* Pb2HfTiS6 (Amm2, orthorhombic): DFT (PBE) theoretical band gap 0.57 eV
* In2AlGaO6 (R3, rhombohedral): DFT (PBE) theoretical band gap 1.94 eV
* BiScSeTe2, ultrathin sheet, +4.8% uniaxial strain along a shortest lattice vector, other dimensions held: HSEsol theoretical band gap 1.27 eV
* TiNiAl2 (Pmc21, orthorhombic), on the lattice of TiPtAl2: DFT-LDA theoretical band gap 0.00 eV
* Sn4S2TeSe (Pm): optB88-vdW theoretical band gap 0.62 eV
* CdSnN2 (P3m1), at 3 GPa: PBE+D3(BJ) theoretical band gap 0.00 eV
* ordered RbBr0.5Cl0.5 (P4/mmm, tetragonal), on the lattice of Cs2BrCl: PBE0@PBE theoretical band gap 5.99 eV
* rhombohedral perovskite potassium niobate, +1% uniaxial strain along [0001]: DFT (PBE) theoretical band gap 2.51 eV